{"formula": "polar orthorhombic (Pca21) ZrO2 with Se on 1.56% of the anion sites", "case": "stress-free, Zr32O63Se cell, single domain, axis 1 the long one and 3 along the polarization as counted from fluorite", "xc": "DFT-PBEsol", "remark": "not checked against measurements", "e33 piezoelectric coefficient [C m⁻²]": -1.56, "e31 piezoelectric coefficient [C m⁻²]": -1.56, "e32 piezoelectric coefficient [C m⁻²]": -1.82, "e15 piezoelectric coefficient [C m⁻²]": -0.27, "e24 piezoelectric coefficient [C m⁻²]": 0.79}